Computed values

r²SCAN+rVV10//rev-vdW-DF2 predicts that the reaction NiCp2(g) + 25/2 O2(g) → Ni(s) + 10 CO2(g) + 5 H2O(g) (remark: this method missed its lab check, putting depositions too far uphill) has an electronic energy of reaction of -52.92 eV, a reaction Gibbs energy at 200 °C with all gaseous species at partial pressures of 1 bar of -53.17 eV, a reaction Gibbs energy at 300 °C with all gaseous species at partial pressures of 1 bar of -53.31 eV and a reaction Gibbs energy at 400 °C with all gaseous species at partial pressures of 1 bar of -53.45 eV.

transition-state theory on RPBE with r²SCAN+rVV10's prefactor gives a single In adatom at a square-microfacet (A-type) step on the Au(111) surface (remark: the same calculation in r2SCAN+rVV10 missed its lab check on barriers) a periphery-diffusion hopping rate per path along the foot of the step at 25 °C of 1.9e+09 s⁻¹, a periphery-diffusion hopping rate per path along the foot of the step at 100 °C of 8.1e+09 s⁻¹, a periphery-diffusion hopping rate per path along the foot of the step at 250 °C of 4.3e+10 s⁻¹ and a periphery-diffusion hopping rate per path along the foot of the step at 400 °C of 1.1e+11 s⁻¹.